r2SCAN gives Ca3Zn9In2 in Immm, no. 71 an elastic stiffness C11 of 120 GPa, an elastic stiffness C12 of 53.9 GPa, an elastic stiffness C13 of 16.9 GPa, an elastic stiffness C22 of 68.5 GPa, an elastic stiffness C23 of 43.6 GPa and an elastic stiffness C33 of 120 GPa.
r²SCAN+rVV10 predicts that Cs3AuF2 in Pmc21 has a m*_DOS (electrons) of 1.1 m0, a Nc at 300 K of 2.9e+19 cm⁻³, an energy distance from the lowest conduction band to the next of 0.48 eV, a hole effective mass of 1.1 m0, a mh* (DOS) of 2.1 m0 and an effective density of states at the valence band edge at 300 K of 7.6e+19 cm⁻³.
r2SCAN predicts that Pt3Cu12Au in P4/mmm, no. 123 has an unscreened Drude plasma frequency ħω_p of 6.27 eV, an unscreened plasma energy (minimum over polarisation directions) of 6.13 eV, a −ε1/ε2 at 633 nm of 0.70, a solar absorptance αs (opaque) of 31 %, a luminous transmittance T_lum for a 10 nm thin film of 27 % and a hyperbolic bandwidth of 0.00 eV.
r²SCAN+rVV10 gives Ba5PbS6 in C2/m, no. 12 an electric field gradient Vzz at Pb of 0.147 ×10²¹ V/m² and a ηQ(Pb) of 0.70.